When a vacant Al site near the interface of SiO2 on both polar faces of Al0.25Ga0.75N (0.6 Å into the Al0.25Ga0.75N from interface 1, the metal face, (0001), of Al0.25Ga0.75N against SiO2, at a site bonded to 3 N + 1 O) is calculated with r2SCAN (remark: one site in one model; the same calculation in HSE06 missed its lab check), the energy of the -1/-2 transition level relative to the valence-band edge of Al0.25Ga0.75N is 1.52 eV and the energy of the -2/-3 transition level relative to the valence-band edge of Al0.25Ga0.75N is 2.29 eV.